Simulation summary

| Formula | Space group | Case | Theory | Remark | Result |
|---|---|---|---|---|---|
| β-silicon nitride | P6₃/m | germanium–hydrogen defect pair (Ge_Si–Hᵢ), most stable geometry for each charge state | HSE | not checked against measurements | shift of the defect formation energy on -1.5% hydrostatic volume change, q = -1, Fermi level pinned at the valence band maximum 134 meV; shift of the defect formation energy on +1.5% hydrostatic volume change, q = -1, Fermi level pinned at the valence band maximum -147 meV; change in defect formation energy at -2% biaxial strain in the (001) plane for charge state -1, with the Fermi level at the VBM 422 meV; change in defect formation energy at +2% biaxial strain in the (001) plane for charge state -1, with the Fermi level at the VBM -522 meV; formation energy at -1% strain under [100] uniaxial stress relative to the unstrained crystal, charge state -1, energetically most favourable orientation, Fermi level at the valence band maximum -12 meV; formation energy at +1% strain under [100] uniaxial stress relative to the unstrained crystal, charge state -1, energetically most favourable orientation, Fermi level at the valence band maximum -150 meV |
| sapphire (aluminum oxide) | - | substitutional carbon on the aluminum site (C_Al), most stable geometry for each charge state | HSE | the supercell may bias an open shell's anisotropy; not checked against measurements | ΔE^f (q = 0, hydrostatic, ΔV/V0 = -1.5%) -8 meV; ΔE^f (q = 0, hydrostatic, ΔV/V0 = +1.5%) -1 meV; strain-induced shift in formation energy under -2% in-plane biaxial strain on (001), charge state q = 0 -340 meV; ΔEf (q = 0) at -1% strain under uniaxial stress along [100] -57 meV; ΔEf (q = 0) at +1% strain under uniaxial stress along [100] 49 meV |
| B2 ruthenium aluminide | Pm3̄m | ruthenium vacancy (V_Ru) | GGA-PBEsol | not checked against measurements | change in defect formation energy at -1.5% volumetric strain under hydrostatic deformation -45 meV; change in defect formation energy at +1.5% volumetric strain under hydrostatic deformation 33 meV; strain-induced change in formation energy, (001) biaxial strain of -2% -96 meV; strain-induced change in formation energy, (001) biaxial strain of +2% 20 meV; strain-induced shift in formation energy, uniaxial stress along [100], ε = -1% -13 meV; strain-induced shift in formation energy, uniaxial stress along [100], ε = +1% 6 meV |
| β-Ga2O3 | C2/m | As on O's site, in its lowest form at each charge | HSE | not checked against measurements | shift of the defect formation energy on -1.5% hydrostatic volume change, q = -1, Fermi level pinned at the valence band maximum 321 meV; shift of the defect formation energy on +1.5% hydrostatic volume change, q = -1, Fermi level pinned at the valence band maximum -314 meV; change in defect formation energy at -2% biaxial strain in the (001) plane for charge state -1, with the Fermi level at the VBM 348 meV; change in defect formation energy at +2% biaxial strain in the (001) plane for charge state -1, with the Fermi level at the VBM -466 meV; formation energy change ΔE_form at the VBM for defect charge -1 (uniaxial stress ∥ [100], -1% strain) 16 meV; formation energy change ΔE_form at the VBM for defect charge -1 (uniaxial stress ∥ [100], +1% strain) -18 meV |
| disilicon dinitride oxide | Cmc2₁ | substitutional fluorine on the oxygen site (F_O), most stable geometry for each charge state | HSE | not checked against measurements | shift of the defect formation energy on -1.5% hydrostatic volume change, q = -1, Fermi level pinned at the valence band maximum -40 meV; shift of the defect formation energy on +1.5% hydrostatic volume change, q = -1, Fermi level pinned at the valence band maximum 58 meV; change in defect formation energy at -2% biaxial strain in the (001) plane for charge state -1, with the Fermi level at the VBM -183 meV; change in defect formation energy at +2% biaxial strain in the (001) plane for charge state -1, with the Fermi level at the VBM 256 meV; formation energy change ΔE_form at the VBM for defect charge -1 (uniaxial stress ∥ [100], -1% strain) -86 meV; formation energy change ΔE_form at the VBM for defect charge -1 (uniaxial stress ∥ [100], +1% strain) 77 meV |
| C54-titanium disilicide | - | silicon vacancy (V_Si) | GGA-PBEsol | not checked against measurements | change in defect formation energy at -1.5% volumetric strain under hydrostatic deformation -18 meV; change in defect formation energy at +1.5% volumetric strain under hydrostatic deformation 12 meV; strain-induced change in formation energy, (001) biaxial strain of -2% -96 meV; strain-induced change in formation energy, (001) biaxial strain of +2% 7 meV; strain-induced shift in formation energy, uniaxial stress along [100], ε = -1% -7 meV; strain-induced shift in formation energy, uniaxial stress along [100], ε = +1% -7 meV |
| wurtzite aluminum nitride | - | substitutional tantalum on the aluminum site (Ta_Al), most stable geometry for each charge state | HSE | not checked against measurements | ΔE^f (q = 0, hydrostatic, ΔV/V0 = -1.5%) 142 meV; ΔE^f (q = 0, hydrostatic, ΔV/V0 = +1.5%) -137 meV; strain-induced shift in formation energy under -2% in-plane biaxial strain on (001), charge state q = 0 474 meV; strain-induced shift in formation energy under +2% in-plane biaxial strain on (001), charge state q = 0 -447 meV; strain-induced shift in formation energy for the lowest-energy defect orientation, uniaxial stress along [100], -1% strain, q = 0 81 meV; strain-induced shift in formation energy for the lowest-energy defect orientation, uniaxial stress along [100], +1% strain, q = 0 -84 meV |
| Rh | Fm-3m | Pt on Rh's site | GGA-PBEsol | this method missed its lab check | change in defect formation energy at -1.5% volumetric strain under hydrostatic deformation 43 meV; change in defect formation energy at +1.5% volumetric strain under hydrostatic deformation -40 meV; strain-induced change in formation energy, (111) biaxial strain of -2% 87 meV; strain-induced change in formation energy, (111) biaxial strain of +2% -76 meV; strain-induced shift in formation energy, uniaxial stress along [100], ε = -1% 11 meV; strain-induced shift in formation energy, uniaxial stress along [100], ε = +1% -10 meV |
| bixbyite In2O3 | Ia-3 | Si on In's site next to interstitial H, in its lowest form at each charge | HSE | not checked against measurements | shift of the defect formation energy on -1.5% hydrostatic volume change, q = +2, Fermi level pinned at the valence band maximum -74 meV; shift of the defect formation energy on +1.5% hydrostatic volume change, q = +2, Fermi level pinned at the valence band maximum 58 meV; formation energy shift for q = +2 at EF = EV under -2% in-plane biaxial strain on (001), energetically preferred orientation -119 meV; formation energy shift for q = +2 at EF = EV under +2% in-plane biaxial strain on (001), energetically preferred orientation 8 meV; formation energy at -1% strain under [110] uniaxial stress relative to the unstrained crystal, charge state +2, energetically most favourable orientation, Fermi level at the valence band maximum -40 meV; formation energy at +1% strain under [110] uniaxial stress relative to the unstrained crystal, charge state +2, energetically most favourable orientation, Fermi level at the valence band maximum -27 meV |
| diamond-cubic germanium | Fd3̄m | arsenic–phosphorus defect pair (As_Ge–P_Ge), most stable geometry for each charge state | HSE | - | ΔE^f (q = 0, hydrostatic, ΔV/V0 = -1.5%) 0 meV; ΔE^f (q = 0, hydrostatic, ΔV/V0 = +1.5%) -4 meV; E_f(ε) − E_f(0) for charge state q = 0, biaxial strain ε = -2% in the (001) plane, most favorable orientation -22 meV; E_f(ε) − E_f(0) for charge state q = 0, biaxial strain ε = +2% in the (001) plane, most favorable orientation -27 meV; strain-induced shift in formation energy for the lowest-energy defect orientation, uniaxial stress along [110], -1% strain, q = 0 -36 meV; strain-induced shift in formation energy for the lowest-energy defect orientation, uniaxial stress along [110], +1% strain, q = 0 -38 meV |
| anatase TiO2 | I41/amd | Fe on Ti's site, in its lowest form at each charge | HSE | the supercell may bias an open shell's anisotropy; not checked against measurements | ΔE^f (q = 0, hydrostatic, ΔV/V0 = -1.5%) -24 meV; ΔE^f (q = 0, hydrostatic, ΔV/V0 = +1.5%) 19 meV; strain-induced shift in formation energy under +2% in-plane biaxial strain on (001), charge state q = 0 -131 meV; ΔEf (q = 0) at -1% strain under uniaxial stress along [100] 2 meV; ΔEf (q = 0) at +1% strain under uniaxial stress along [100] -41 meV |
| 4H-silicon carbide | P6₃mc | substitutional copper on the silicon site (Cu_Si), most stable geometry for each charge state | HSE | not checked against measurements | ΔE^f (q = 0, hydrostatic, ΔV/V0 = -1.5%) 74 meV; ΔE^f (q = 0, hydrostatic, ΔV/V0 = +1.5%) -75 meV; strain-induced shift in formation energy under -2% in-plane biaxial strain on (001), charge state q = 0 157 meV; strain-induced shift in formation energy under +2% in-plane biaxial strain on (001), charge state q = 0 -196 meV; strain-induced shift in formation energy for the lowest-energy defect orientation, uniaxial stress along [100], -1% strain, q = 0 32 meV; strain-induced shift in formation energy for the lowest-energy defect orientation, uniaxial stress along [100], +1% strain, q = 0 -39 meV |
| monoclinic zirconium dioxide | - | substitutional silver on the zirconium site (Ag_Zr), most stable geometry for each charge state | HSE | not checked against measurements | shift of the defect formation energy on -1.5% hydrostatic volume change, q = -1, Fermi level pinned at the valence band maximum 51 meV; shift of the defect formation energy on +1.5% hydrostatic volume change, q = -1, Fermi level pinned at the valence band maximum -65 meV; change in defect formation energy at -2% biaxial strain in the (001) plane for charge state -1, with the Fermi level at the VBM 356 meV; change in defect formation energy at +2% biaxial strain in the (001) plane for charge state -1, with the Fermi level at the VBM -259 meV; formation energy change ΔE_form at the VBM for defect charge -1 (uniaxial stress ∥ [100], -1% strain) 14 meV; formation energy change ΔE_form at the VBM for defect charge -1 (uniaxial stress ∥ [100], +1% strain) -26 meV |
| alpha-molybdenum disilicide | I4/mmm | substitutional iridium on the molybdenum site (Ir_Mo) | GGA-PBEsol | not checked against measurements | change in defect formation energy at -1.5% volumetric strain under hydrostatic deformation -9 meV; change in defect formation energy at +1.5% volumetric strain under hydrostatic deformation 7 meV; strain-induced change in formation energy, (001) biaxial strain of -2% 46 meV; strain-induced change in formation energy, (001) biaxial strain of +2% -100 meV; strain-induced shift in formation energy, uniaxial stress along [100], ε = -1% -5 meV; strain-induced shift in formation energy, uniaxial stress along [100], ε = +1% -33 meV |
| magnesia | Fm3̄m | substitutional hafnium on the magnesium site (Hf_Mg), most stable geometry for each charge state | HSE | the supercell may bias an open shell's anisotropy; not checked against measurements | ΔE^f (q = 0, hydrostatic, ΔV/V0 = -1.5%) 153 meV; ΔE^f (q = 0, hydrostatic, ΔV/V0 = +1.5%) -149 meV; E_f(ε) − E_f(0) for charge state q = 0, biaxial strain ε = -2% in the (001) plane, most favorable orientation 244 meV; strain-induced shift in formation energy for the lowest-energy defect orientation, uniaxial stress along [110], -1% strain, q = 0 36 meV; strain-induced shift in formation energy for the lowest-energy defect orientation, uniaxial stress along [110], +1% strain, q = 0 -109 meV |
| diamond (carbon) | - | nitrogen–nitrogen defect pair (N_C–N_C), most stable geometry for each charge state | HSE | - | shift of the defect formation energy on -1.5% hydrostatic volume change, q = +1, Fermi level pinned at the valence band maximum 39 meV; shift of the defect formation energy on +1.5% hydrostatic volume change, q = +1, Fermi level pinned at the valence band maximum -39 meV; formation energy shift for q = +1 at EF = EV under -2% in-plane biaxial strain on (001), energetically preferred orientation 219 meV; formation energy shift for q = +1 at EF = EV under +2% in-plane biaxial strain on (001), energetically preferred orientation 147 meV; formation energy at -1% strain under [110] uniaxial stress relative to the unstrained crystal, charge state +1, energetically most favourable orientation, Fermi level at the valence band maximum -11 meV; formation energy at +1% strain under [110] uniaxial stress relative to the unstrained crystal, charge state +1, energetically most favourable orientation, Fermi level at the valence band maximum -47 meV |
| low quartz (silicon dioxide) | - | interstitial silicon (Siᵢ), most stable geometry for each charge state | HSE | not checked against measurements | shift of the defect formation energy on -1.5% hydrostatic volume change, q = +2, Fermi level pinned at the valence band maximum 60 meV; shift of the defect formation energy on +1.5% hydrostatic volume change, q = +2, Fermi level pinned at the valence band maximum -44 meV; change in defect formation energy at -2% biaxial strain in the (001) plane for charge state +2, with the Fermi level at the VBM 187 meV; formation energy at -1% strain under [100] uniaxial stress relative to the unstrained crystal, charge state +2, energetically most favourable orientation, Fermi level at the valence band maximum -2 meV; formation energy at +1% strain under [100] uniaxial stress relative to the unstrained crystal, charge state +2, energetically most favourable orientation, Fermi level at the valence band maximum -71 meV |
| ferroelectric orthorhombic hafnia | - | oxygen–oxygen defect pair (Oᵢ–Oᵢ), most stable geometry for each charge state | HSE | not checked against measurements | ΔE^f (q = 0, hydrostatic, ΔV/V0 = -1.5%) 270 meV; ΔE^f (q = 0, hydrostatic, ΔV/V0 = +1.5%) -266 meV; strain-induced shift in formation energy under -2% in-plane biaxial strain on (001), charge state q = 0 244 meV; strain-induced shift in formation energy under +2% in-plane biaxial strain on (001), charge state q = 0 -216 meV; ΔEf (q = 0) at -1% strain under uniaxial stress along [100] 67 meV; ΔEf (q = 0) at +1% strain under uniaxial stress along [100] -65 meV |
| CuAu-I ordered In₀.₅Ga₀.₅As | - | silicon–vacancy defect pair (Si_Ga–V_In), ordered alloy, ground-state structure in each charge state | HSE | not checked against measurements | ΔE^f (q = 0, hydrostatic, ΔV/V0 = -1.5%) -176 meV; ΔE^f (q = 0, hydrostatic, ΔV/V0 = +1.5%) 151 meV; strain-induced shift in formation energy under -2% in-plane biaxial strain on (001), charge state q = 0 -509 meV; ΔE_form (-1% strain, uniaxial stress ∥ [100] of tetragonal cell, q = 0, most stable orientation) -125 meV; ΔE_form (+1% strain, uniaxial stress ∥ [100] of tetragonal cell, q = 0, most stable orientation) 79 meV |
| InGaZnO4 | P2/m | Li on Zn's site next to Zn on Ga's site, with its cations ordered, in its lowest form at each charge | HSE | not checked against measurements | ΔE^f (q = 0, hydrostatic, ΔV/V0 = -1.5%) 86 meV; ΔE^f (q = 0, hydrostatic, ΔV/V0 = +1.5%) -108 meV; ΔEf (q = 0) at -1% strain under uniaxial stress along [100] 64 meV; ΔEf (q = 0) at +1% strain under uniaxial stress along [100] -70 meV |
| hexagonal La2O3 | P-3m1 | Al on La's site next to interstitial H, in its lowest form at each charge | HSE | not checked against measurements | shift of the defect formation energy on -1.5% hydrostatic volume change, q = +1, Fermi level pinned at the valence band maximum -12 meV; shift of the defect formation energy on +1.5% hydrostatic volume change, q = +1, Fermi level pinned at the valence band maximum -4 meV; change in defect formation energy at -2% biaxial strain in the (001) plane for charge state +1, with the Fermi level at the VBM -439 meV; change in defect formation energy at +2% biaxial strain in the (001) plane for charge state +1, with the Fermi level at the VBM 361 meV; formation energy at -1% strain under [100] uniaxial stress relative to the unstrained crystal, charge state +1, energetically most favourable orientation, Fermi level at the valence band maximum -23 meV; formation energy at +1% strain under [100] uniaxial stress relative to the unstrained crystal, charge state +1, energetically most favourable orientation, Fermi level at the valence band maximum 8 meV |
| cubic scandia | Ia3̄ | interstitial hydrogen atom (Hᵢ), most stable geometry for each charge state | HSE | not checked against measurements | shift of the defect formation energy on -1.5% hydrostatic volume change, q = +1, Fermi level pinned at the valence band maximum 44 meV; shift of the defect formation energy on +1.5% hydrostatic volume change, q = +1, Fermi level pinned at the valence band maximum -44 meV; formation energy shift for q = +1 at EF = EV under -2% in-plane biaxial strain on (001), energetically preferred orientation 54 meV; formation energy shift for q = +1 at EF = EV under +2% in-plane biaxial strain on (001), energetically preferred orientation -9 meV; formation energy at -1% strain under [110] uniaxial stress relative to the unstrained crystal, charge state +1, energetically most favourable orientation, Fermi level at the valence band maximum 4 meV; formation energy at +1% strain under [110] uniaxial stress relative to the unstrained crystal, charge state +1, energetically most favourable orientation, Fermi level at the valence band maximum -11 meV |
| diamond cubic Si | Fd-3m | interstitial F next to interstitial O, in its lowest form at each charge | HSE | - | shift of the defect formation energy on -1.5% hydrostatic volume change, q = +1, Fermi level pinned at the valence band maximum 199 meV; shift of the defect formation energy on +1.5% hydrostatic volume change, q = +1, Fermi level pinned at the valence band maximum -197 meV; formation energy shift for q = +1 at EF = EV under -2% in-plane biaxial strain on (001), energetically preferred orientation 408 meV; formation energy shift for q = +1 at EF = EV under +2% in-plane biaxial strain on (001), energetically preferred orientation -179 meV; formation energy at -1% strain under [110] uniaxial stress relative to the unstrained crystal, charge state +1, energetically most favourable orientation, Fermi level at the valence band maximum 78 meV; formation energy at +1% strain under [110] uniaxial stress relative to the unstrained crystal, charge state +1, energetically most favourable orientation, Fermi level at the valence band maximum -104 meV |
| cubic Y2O3 | Ia-3 | Al on Y's site, in its lowest form at each charge | HSE | the supercell may bias an open shell's anisotropy; not checked against measurements | shift of the defect formation energy on -1.5% hydrostatic volume change, q = +1, Fermi level pinned at the valence band maximum -164 meV; shift of the defect formation energy on +1.5% hydrostatic volume change, q = +1, Fermi level pinned at the valence band maximum 150 meV; formation energy shift for q = +1 at EF = EV under -2% in-plane biaxial strain on (001), energetically preferred orientation -282 meV; formation energy shift for q = +1 at EF = EV under +2% in-plane biaxial strain on (001), energetically preferred orientation 188 meV; formation energy at -1% strain under [110] uniaxial stress relative to the unstrained crystal, charge state +1, energetically most favourable orientation, Fermi level at the valence band maximum -65 meV; formation energy at +1% strain under [110] uniaxial stress relative to the unstrained crystal, charge state +1, energetically most favourable orientation, Fermi level at the valence band maximum 24 meV |
| α-quartz germania | - | vacancy–vacancy defect pair (V_O–V_O), most stable geometry for each charge state | HSE | not checked against measurements | ΔE^f (q = 0, hydrostatic, ΔV/V0 = -1.5%) -65 meV; ΔE^f (q = 0, hydrostatic, ΔV/V0 = +1.5%) 65 meV; strain-induced shift in formation energy under -2% in-plane biaxial strain on (001), charge state q = 0 -95 meV; strain-induced shift in formation energy under +2% in-plane biaxial strain on (001), charge state q = 0 93 meV; strain-induced shift in formation energy for the lowest-energy defect orientation, uniaxial stress along [100], -1% strain, q = 0 -27 meV; strain-induced shift in formation energy for the lowest-energy defect orientation, uniaxial stress along [100], +1% strain, q = 0 1 meV |
| theta-copper dialuminide | - | substitutional cobalt on the copper site (Co_Cu) | GGA-PBEsol | not checked against measurements | change in defect formation energy at -1.5% volumetric strain under hydrostatic deformation -38 meV; change in defect formation energy at +1.5% volumetric strain under hydrostatic deformation 37 meV; strain-induced change in formation energy, (001) biaxial strain of -2% -48 meV; strain-induced change in formation energy, (001) biaxial strain of +2% 26 meV; strain-induced shift in formation energy, uniaxial stress along [100], ε = -1% -7 meV; strain-induced shift in formation energy, uniaxial stress along [100], ε = +1% 5 meV |
| rutile stannic oxide | - | fluorine–vacancy defect pair (F_O–V_Sn), most stable geometry for each charge state | HSE | not checked against measurements | shift of the defect formation energy on -1.5% hydrostatic volume change, q = -3, Fermi level pinned at the valence band maximum 162 meV; shift of the defect formation energy on +1.5% hydrostatic volume change, q = -3, Fermi level pinned at the valence band maximum -188 meV; change in defect formation energy at -2% biaxial strain in the (001) plane for charge state -3, with the Fermi level at the VBM 335 meV; change in defect formation energy at +2% biaxial strain in the (001) plane for charge state -3, with the Fermi level at the VBM -441 meV; formation energy at -1% strain under [100] uniaxial stress relative to the unstrained crystal, charge state -3, energetically most favourable orientation, Fermi level at the valence band maximum 46 meV; formation energy at +1% strain under [100] uniaxial stress relative to the unstrained crystal, charge state -3, energetically most favourable orientation, Fermi level at the valence band maximum -40 meV |
| theta-tantalum mononitride | P6̄m2 | substitutional rhenium on the tantalum site (Re_Ta) | GGA-PBEsol | not checked against measurements | change in defect formation energy at -1.5% volumetric strain under hydrostatic deformation -77 meV; change in defect formation energy at +1.5% volumetric strain under hydrostatic deformation 74 meV; strain-induced change in formation energy, (001) biaxial strain of -2% -131 meV; strain-induced change in formation energy, (001) biaxial strain of +2% 100 meV; strain-induced shift in formation energy, uniaxial stress along [100], ε = -1% -13 meV; strain-induced shift in formation energy, uniaxial stress along [100], ε = +1% 28 meV |
| zincblende boron nitride | - | substitutional cobalt on the boron site (Co_B), most stable geometry for each charge state | HSE | not checked against measurements | shift of the defect formation energy on -1.5% hydrostatic volume change, q = +1, Fermi level pinned at the valence band maximum 291 meV; shift of the defect formation energy on +1.5% hydrostatic volume change, q = +1, Fermi level pinned at the valence band maximum -283 meV; formation energy shift for q = +1 at EF = EV under -2% in-plane biaxial strain on (001), energetically preferred orientation 569 meV; formation energy shift for q = +1 at EF = EV under +2% in-plane biaxial strain on (001), energetically preferred orientation -506 meV; formation energy at -1% strain under [110] uniaxial stress relative to the unstrained crystal, charge state +1, energetically most favourable orientation, Fermi level at the valence band maximum 172 meV; formation energy at +1% strain under [110] uniaxial stress relative to the unstrained crystal, charge state +1, energetically most favourable orientation, Fermi level at the valence band maximum -184 meV |
| wurtzite gallium(III) nitride | - | boron–fluorine defect pair (B_Ga–F_N), most stable geometry for each charge state | HSE | not checked against measurements | shift of the defect formation energy on -1.5% hydrostatic volume change, q = +2, Fermi level pinned at the valence band maximum -80 meV; shift of the defect formation energy on +1.5% hydrostatic volume change, q = +2, Fermi level pinned at the valence band maximum 71 meV; change in defect formation energy at -2% biaxial strain in the (001) plane for charge state +2, with the Fermi level at the VBM 45 meV; change in defect formation energy at +2% biaxial strain in the (001) plane for charge state +2, with the Fermi level at the VBM 160 meV; formation energy at -1% strain under [100] uniaxial stress relative to the unstrained crystal, charge state +2, energetically most favourable orientation, Fermi level at the valence band maximum 11 meV; formation energy at +1% strain under [100] uniaxial stress relative to the unstrained crystal, charge state +2, energetically most favourable orientation, Fermi level at the valence band maximum 18 meV |
| MnP-type nickel monosilicide | - | nickel vacancy (V_Ni) | GGA-PBEsol | not checked against measurements | change in defect formation energy at -1.5% volumetric strain under hydrostatic deformation -81 meV; change in defect formation energy at +1.5% volumetric strain under hydrostatic deformation 71 meV; strain-induced change in formation energy, (001) biaxial strain of -2% -183 meV; strain-induced change in formation energy, (001) biaxial strain of +2% 73 meV; strain-induced shift in formation energy, uniaxial stress along [100], ε = -1% -4 meV; strain-induced shift in formation energy, uniaxial stress along [100], ε = +1% 1 meV |
| zincite (zinc(II) oxide) | - | vacancy–vacancy defect pair (V_O–V_Zn), most stable geometry for each charge state | HSE | not checked against measurements | shift of the defect formation energy on -1.5% hydrostatic volume change, q = +2, Fermi level pinned at the valence band maximum 201 meV; shift of the defect formation energy on +1.5% hydrostatic volume change, q = +2, Fermi level pinned at the valence band maximum -221 meV; change in defect formation energy at +2% biaxial strain in the (001) plane for charge state +2, with the Fermi level at the VBM -460 meV; formation energy at -1% strain under [100] uniaxial stress relative to the unstrained crystal, charge state +2, energetically most favourable orientation, Fermi level at the valence band maximum 82 meV; formation energy at +1% strain under [100] uniaxial stress relative to the unstrained crystal, charge state +2, energetically most favourable orientation, Fermi level at the valence band maximum -30 meV |